K5Sr2Bi3 [I4/mmm], (100) surface, 8.6 Å film | PBEsol | surface energy: 0.36 J/m2
Mo₃W₂Nb (100) surface [C2/m, No. 12], slab thickness = 14.2 Å | PBEsol | surface energy: 4.01 J/m2
SnGe₂S₃Se₃ [P31m, No. 157] | PET-MAD-S 1.6+D3(BJ) (machine-learned potential) | bulk modulus: 42 GPa
ordered SnS₁.₅Se₀.₅ [Ima2, No. 46], P on the Se site, 1/4 substitution | PBE+D3 (remark: doubtful: it includes the strain energy of another functional's geometry) | substitution energy: 1.86 eV
ordered InP₀.₂₅As₀.₇₅ [Amm2, No. 38], Sn on the As site (site 2 of 2), 8.33% Sn substitution | PBEsol (remark: doubtful) | net spin moment of the cell: 0.002 μB | largest spin moment on one atom: 0.000 μB
Zn6Te4SSe [P-4m2] | Stillinger-Weber (force field) | shear modulus (Hill average): 28.20 GPa | Young's modulus (Hill average): 74.76 GPa | elastic constant C11: 120.8 GPa | elastic constant C12: 46.86 GPa | elastic constant C13: 54.85 GPa | elastic constant C33: 91.76 GPa
MoTaS₃Se [P3m1, No. 156], neutral Mo-site vacancy, supercell size: 24 atoms | PBE+D3(BJ) | mean outward shift of the defect site's first shell of neighbours: 0.020 Å | largest shift of a host atom: 0.436 Å
Mo₂Ti₂C₃Si [P6₃/mmc, No. 194], Hf on the Mo site, 25% Hf substitution | PBE | density of states within about 0.4 eV of the Fermi level: 0.393 states/eV per atom
GeSiO4 [Cmmm], N substituting for O (next to 1 Ge and 2 Si), under +1% of biaxial strain in the (001) plane ({001} on the underlying tetragonal axes), 25% N | LDA | net spin moment of the cell: 0.919 μB | largest spin moment on one atom: 0.519 μB
CsCl-type GaRu, neutral Ga-site vacancy, supercell size: 32 atoms | PBE | density of states within about 0.4 eV of the Fermi level: 0.954 states/eV per atom
ordered Mg₀.₅Cd₀.₅Te [P4̄m2, No. 115], S on the Te site, 1/16 substitution | HSE06@PBE | calculated widest gap near the Fermi level: 2.082 eV | calculated gap between filled and empty levels: 2.082 eV
WN [P63mc] | LDA (remark: doubtful: it includes the strain energy of another functional's geometry) | energy of formation: -0.42 eV/atom; vs measured: WN (δ, WC-type, P-6m2): formation enthalpy -24.5 kJ/mol (298 K)